Computed values

Q: What does r2SCAN give for an O atom (bonded to 2 In, 1 Ga and 1 Zn; 3.43 Å from the defect) at an O vacancy (charge 0; the missing O was bonded to 3 In; nearest metals In at 1.3 Å, In at 1.9 Å, In at 2.6 Å, In at 3.6 Å and Zn at 3.8 Å) in a-InGaZnO (In:Ga:Zn = 3:1:2) (remark: not checked against measurements; a learned potential made the glass; with the core hole its sign may differ)?
A: The O 1s BE shift (initial state only) vs. mean O BE of the defect-free film is 0.47 eV and the O 1s BE shift (initial state only, same atom, defective minus pristine) is -0.04 eV.

Task: estimate the HSE06+rVV10 on r2SCAN+rVV10 geometries result for one Ir atom on substrate-free graphene with a V_6 hole (one C6 ring removed) and one H attached to each of its 6 rim atoms (remark: the same calculation in r2SCAN+rVV10 missed its lab check).
Answer: transition-state energy for penetration relative to the free atom -1.43 eV and energy change from an adatom on the pristine sheet to the transition state for crossing the sheet -0.25 eV

Task: estimate the ωB97X-D3(BJ) result for gaseous WF5(NHtBu) (name: (tert-butylamido)pentafluorotungsten).
Answer: shortest distance from the central tungsten atom to a ligand fluorine atom 1.840 angstrom, longest W(center)–F(ligand) distance 1.876 angstrom, W–N separation 1.918 angstrom, min ∠F-W-F 84 deg, largest ∠F–W–F 173 deg and F-W-N bond angle (min.) 84 deg

Q: What does PBEsol give for polar orthorhombic (Pca21) Hf0.5Zr0.5O2 with Al on 6.25% of the cation sites and compensating vacancies on 1.56% of the O sites (stress-free, one quasi-random Hf15Zr15Al2O63 cell, lowest unconstrained path found for polarization reversal in 32 formula units) (remark: not checked against measurements)?
A: The polarisation switching barrier is 30.3 meV per formula unit.

Q: What does HSE06 ΔSCF on r2SCAN geometries give for a Zn atom (neighbours O at 1.92, 1.99 and 2.06 Å; H at 1.66 Å; nearest metal Zn at 3.21 Å; 1.66 Å from the defect) at an O vacancy holding one H (charge -1; as H on metal; the missing O was bonded to 1 In, 1 Ga and 2 Zn; nearest metals Zn at 1.9 Å, Ga at 1.9 Å, In at 2.3 Å, Zn at 2.4 Å and Ga at 3.5 Å) in amorphous InGaZnO4 with a low mass density of 5.53 g cm⁻³ (remark: not checked against measurements; a learned potential made the glass; it may ionize in a larger cell; metals trap two of the electrons, and in HSE06 such forms are almost never as stable as charge +1; without the cell's charged background, about 0.2 eV higher per unit of positive charge)?
A: The E_B(Zn 2p) − ⟨E_B(Zn 2p, defect-free film)⟩ is -0.13 eV.

Task: estimate the r2SCAN+rVV10//rev-vdW-DF2 result for the dissociation of BN(C(CH3)(NCH3))(CH3)* into Me-amd* and B* on the Ru(10-11) surface (Me-amd: N,N'-dimethylacetamidinate) (remark: the same calculation in rev-vdW-DF2 missed its lab check).
Answer: activation barrier relative to the adsorbed reactant 0.93 eV

Q: What does CCSD(T)//ωB97X-D3(BJ) give for the gas-phase ligand exchange NbCl5 + SiH2I2 → NbCl4I + SiH2ClI (remark: not checked against measurements)?
A: The ΔH of reaction at 298 K is -11.8 kJ mol⁻¹.

Q: What does HISS give for defect complex of an oxygen vacancy and an added hydrogen atom near the a-HfO2/a-InGaZnO4 heterointerface (2.4 Å into the a-InGaZnO4 from interface 1) (remark: one site in one model; includes a wider rearrangement of the stack; a lower structure may be missing; the passivant doesn't stay bonded at the defect; its depth differs with its charge; not checked against measurements)?
A: The reaction energy of passivation with H2 as the atomic reservoir, E_F at midgap of amorphous InGaZnO4 (negative if exothermic) is -2.38 eV.

Task: estimate the HSE06 result for an O atom (bonded to 1 Al at 1.75 Å, 1 Zn at 1.93 Å and 1 In at 2.05 Å; 0.2 Å into the amorphous InGaZnO4 from the interface) in a stack of amorphous Al2O3 on amorphous InGaZnO4 (remark: one small model of the interface).
Answer: q_IAO(O) in the ground state -0.98 e

Q: What does r2SCAN+rVV10 give for Al-doped rutile TiO2 with 2 Al replacing Ti and 1 O vacancy per 8 formula units (most energetically favorable configuration examined, (001) film with -2% biaxial misfit strain, symmetry Cm, ideal rutile parent-cell axes a ≤ b) (remark: not checked against measurements)?
A: The a-axis lattice constant is 4.444 angstrom, the b-axis length is 4.444 angstrom, the c lattice parameter is 2.996 angstrom, the V/f.u. is 29.56 Å^3 and the maximum deviation of the cell angles from 90° is 1.7 deg.

Q: What does ωB97M-V//ωB97X-D3(BJ) give for the gas-phase dissociation Fe(C6H6)⁻ → Fe⁻ + C6H6 (remark: not checked against measurements; unsure, as CCSD(T) disagrees; a ground state's spin is unsure; spin-contaminated)?
A: The ΔE_diss(0 K) is 0.42 eV.

Task: estimate the optB88-vdW//rev-vdW-DF2 result for H2O* + F* → HF* + OH* on W(110) (remark: not checked against measurements).
Answer: ΔE of reaction with adsorbates at infinite separation 0.34 eV